amorphous Si28B6P4O75 (BPSG, 3 B : 2 P : 14 Si), reaction P-O + HF → P-F + H-O of one molecule with one P-O bond, at one 1.56 Å bond picked as typical, with the attacked P bonded to 4 O, and the leaving O to 1 P and 1 Si at an angle of 134° to the bond | rev-vdW-DF2 on r²SCAN+rVV10 geometries (remark: the same calculation in r2SCAN+rVV10 missed its lab check on reaction energies; the glass is a bond-switching model) | reaction energy ΔE referenced to the isolated molecule and the bare glass, negative if favorable: 0.59 eV